Compound, Space group, Theory, Result
La2O2Te, P63/mmc, r2SCAN, quadrupole coupling size (O) 1.01 MHz; highest NQR line (O) 0.304 MHz; field gradient Vzz (Te) 11.5 ×10²¹ V/m²; field gradient's asymmetry (Te) 0.00
ZrTiPdAu, "P4mm, #99", r2SCAN, quadrupole coupling size (Ti) 9.07 MHz; highest NQR line (Ti) 1.94 MHz; field gradient Vzz (Pd) -8.37 ×10²¹ V/m²; field gradient's asymmetry (Pd) 0.00; quadrupole coupling size (Pd) 134 MHz; highest NQR line (Pd) 40.1 MHz
CaThBr6, Pmma, r2SCAN+rVV10, quadrupole coupling size (Th) 1485 MHz; highest NQR line (Th) 434 MHz
KHTeO3, "P-1, #2", r2SCAN, quadrupole coupling size (H) 0.190 MHz; highest NQR line (H) 0.146 MHz; field gradient Vzz (Te) -52.9 ×10²¹ V/m²; field gradient's asymmetry (Te) 0.62
La6Au2NS, "P2_1/c, #14", r2SCAN+rVV10, quadrupole coupling size (S) 1.07 MHz; highest NQR line (S) 0.586 MHz
Tl2AcReO6, C2/m, r2SCAN, quadrupole coupling size (Re) 278 MHz; highest NQR line (Re) 81.5 MHz
Mg2InCr3S8, "R-3m, #166", r2SCAN, quadrupole coupling size (In) 54.5 MHz; highest NQR line (In) 9.08 MHz; field gradient Vzz (Cr) 1.39 ×10²¹ V/m²; field gradient's asymmetry (Cr) 0.45; quadrupole coupling size (Cr) 5.05 MHz; highest NQR line (Cr) 2.61 MHz
CoAl2F9, "C2/m, #12", r2SCAN+U, quadrupole coupling size (Al) 0.953 MHz; highest NQR line (Al) 0.285 MHz
CaCu5Ga2, "Immm, #71", r2SCAN, quadrupole coupling size (Ga) 23.3 MHz; highest NQR line (Ga) 12.8 MHz
K2Sc2ZrTe6, "C2/m, #12", r2SCAN+rVV10, quadrupole coupling size (Sc) 4.06 MHz; highest NQR line (Sc) 0.869 MHz; field gradient Vzz (Zr) -1.45 ×10²¹ V/m²; field gradient's asymmetry (Zr) 0.44; quadrupole coupling size (Zr) 6.15 MHz; highest NQR line (Zr) 1.78 MHz
Cs2GeSe2S, "C2/m, #12", r2SCAN+rVV10, quadrupole coupling size (S) 24.7 MHz; highest NQR line (S) 12.9 MHz
Sc2RuAg2, I4/mmm, r2SCAN, quadrupole coupling size (Ru) 18.3 MHz; highest NQR line (Ru) 5.49 MHz; field gradient Vzz (Ag) -4.46 ×10²¹ V/m²; field gradient's asymmetry (Ag) 0.00
InSn4Bi, "C2/m, #12", r2SCAN, quadrupole coupling size (Bi) 137 MHz; highest NQR line (Bi) 22.6 MHz
Bi2InO4Br, "P4/mmm, #123", r2SCAN, quadrupole coupling size (In) 9.25 MHz; highest NQR line (In) 1.54 MHz; field gradient Vzz (O) -3.34 ×10²¹ V/m²; field gradient's asymmetry (O) 0.99; quadrupole coupling size (O) 2.07 MHz; highest NQR line (O) 0.548 MHz
BaV(PO4)2, P-1, r2SCAN+U, quadrupole coupling size (V) 8.40 MHz; highest NQR line (V) 1.79 MHz; field gradient Vzz (P) -2.65 ×10²¹ V/m²; field gradient's asymmetry (P) 0.81
ZrPd2Pt, Cmcm, r2SCAN, quadrupole coupling size (Pd) 123 MHz; highest NQR line (Pd) 36.6 MHz
CrFe2Ni, "Cmm2, #35", r2SCAN, quadrupole coupling size (Ni) 4.03 MHz; highest NQR line (Ni) 2.03 MHz
Ru2Zn6Ge, "C2/m, #12", r2SCAN, quadrupole coupling size (Ge) 99.6 MHz; highest NQR line (Ge) 16.4 MHz
C13H16F3NO, "P-1, #2", r2SCAN+rVV10, quadrupole coupling size (N) 3.72 MHz; highest NQR line (N) 3.17 MHz
SrCaGa2N2, P4mm, r2SCAN, quadrupole coupling size (Ca) 2.40 MHz; highest NQR line (Ca) 0.514 MHz
KNaGe2Cl6, "C2/c, #15", r2SCAN+rVV10, quadrupole coupling size (Na) 1.69 MHz; highest NQR line (Na) 0.944 MHz; field gradient Vzz (Ge) -10.8 ×10²¹ V/m²; field gradient's asymmetry (Ge) 0.34; quadrupole coupling size (Ge) 51.3 MHz; highest NQR line (Ge) 8.47 MHz
ScRu4Sn6, I-42m, r2SCAN, quadrupole coupling size (Ru) 71.3 MHz; highest NQR line (Ru) 20.8 MHz
Nb2Ir9Cu, "P4/mmm, #123", r2SCAN, quadrupole coupling size (Cu) 2.86 MHz; highest NQR line (Cu) 1.43 MHz
SrTi2Nb2O6, "P4/mmm, #123", r2SCAN+U, quadrupole coupling size (Ti) 32.0 MHz; highest NQR line (Ti) 6.86 MHz; field gradient Vzz (Nb) -5.75 ×10²¹ V/m²; field gradient's asymmetry (Nb) 0.38; quadrupole coupling size (Nb) 44.5 MHz; highest NQR line (Nb) 7.32 MHz